Calculated properties

Q: What does DFT-LDA give for monoclinic Ag2Cd2I3Cl3 [No. 8]?
A: The formation energy is -0.80 eV/atom.

Q: What does r²SCAN give for Hf3TiRh2 [P4mm]?
A: The formation energy is -0.63 eV/atom.

Task: estimate the DFT-LDA result for tetragonal Cd3MgSe4 (cadmium magnesium selenide) [No. 121].
Answer: formation energy -0.69 eV/atom

Q: What does GGA-PBEsol give for tetragonal intermetallic Ti4Mn [No. 87]?
A: The formation energy is -0.14 eV/atom.

Task: estimate the GGA-PBEsol result for orthorhombic intermetallic Ir2AuZn4 [No. 65].
Answer: formation energy -0.20 eV/atom

Q: What does GGA-PBEsol give for PbAgBi [P63mc]?
A: The formation energy is 0.05 eV/atom.

Task: estimate the PET-MAD-S 1.6 (machine-learned potential) result for Cs2CaMgF6 [Fm-3m].
Answer: formation energy -3.64 eV/atom

Q: What does rSCAN give for trigonal Hf2TiGeC4 [No. 156] (remark: doubtful: the cell isn't fully relaxed)?
A: The formation energy is -0.21 eV/atom.

Q: What does GGA-PBEsol give for monoclinic Nb3WB4 (niobium tungsten boride) [No. 8]?
A: The formation energy is -0.77 eV/atom.

Task: estimate the HSE06+D3(BJ) result for trigonal TiPt3S6Se2 [No. 156].
Answer: formation energy -0.75 eV/atom

Task: estimate the GGA-PBEsol result for monoclinic NaLi2Nb3O6 (sodium lithium niobium oxide) [No. 8].
Answer: formation energy -2.39 eV/atom

Task: estimate the r²SCAN result for rhombohedral Pb4PtS4Se [No. 166].
Answer: formation energy -0.47 eV/atom

Task: estimate the GGA-PBEsol result for cubic SrHfF6 (strontium hafnium fluoride) [No. 225].
Answer: formation energy -3.91 eV/atom

Q: What does HSE give for W3Ge5As [C2]?
A: The formation energy is 0.24 eV/atom.

Q: What does HSE give for B2 CoGa [No. 221]?
A: The formation energy is -0.06 eV/atom.
When CoGa (Pm-3m) is measured, the formation enthalpy is -71 kJ/mol (B2).

Q: What does r2SCAN+rVV10 give for orthorhombic Ba2Zn4AlGaPb2 [No. 38]?
A: The formation energy is -0.35 eV/atom.

Q: What does r2SCAN+SOC give for tetragonal Pb3GeSe4 [No. 123]?
A: The formation energy is -0.42 eV/atom.

Task: estimate the SCAN result for Mg5S4Se [I4/mmm] (remark: doubtful: it includes the strain energy of another functional's geometry).
Answer: formation energy -1.63 eV/atom

Task: estimate the revTPSS result for cubic Ba6ZrS8 (barium zirconium sulfide) [No. 225] (remark: doubtful: it includes the strain energy of another functional's geometry).
Answer: formation energy -2.10 eV/atom

Task: estimate the r2SCAN+SOC result for trigonal SrMgRh2Ge2 (strontium magnesium rhodium germanide) [No. 164].
Answer: formation energy -0.73 eV/atom

Task: estimate the rev-vdW-DF2 result for monoclinic YHTeSe [No. 6].
Answer: formation energy -0.98 eV/atom

Task: estimate the r²SCAN result for rhombohedral Y3NO3 [No. 166].
Answer: formation energy -3.21 eV/atom

Task: estimate the MACE-MPA-0 (machine-learned potential) result for orthorhombic NbTaW2Si2 (niobium tantalum tungsten silicide) [No. 42].
Answer: formation energy -0.40 eV/atom

Q: What does DFT-LDA give for Sc2RuNi [P4/mmm]?
A: The formation energy is -0.59 eV/atom.

Task: estimate the r²SCAN result for MgHf2Pd3 [P4/mmm].
Answer: formation energy -0.67 eV/atom

Task: estimate the r2SCAN+rVV10 result for monoclinic Mg2Zn2SnPbO8 [No. 12].
Answer: formation energy -1.98 eV/atom

Task: estimate the DFT-LDA result for hexagonal TiNbC2 (titanium niobium carbide) [No. 187].
Answer: formation energy -0.55 eV/atom

Task: estimate the MACE-MPA-0 (machine-learned potential) result for tetragonal FeRhSi2 (iron rhodium silicide) [No. 123].
Answer: formation energy -0.48 eV/atom

Q: What does BEEF-vdW give for orthorhombic Mn2OSe [No. 43] (remark: doubtful: it includes the strain energy of another functional's geometry)?
A: The formation energy is -1.05 eV/atom.

Task: estimate the r²SCAN result for tetragonal intermetallic Ag2Ru5 [No. 139].
Answer: formation energy 0.25 eV/atom

Task: estimate the DFT-LDA result for Ag3BiS2Te2 [C2] (remark: doubtful: it includes the strain energy of another functional's geometry).
Answer: formation energy -0.02 eV/atom

Q: What does GGA-PBEsol give for tetragonal manganese copper nitride [No. 115]?
A: The formation energy is -0.22 eV/atom.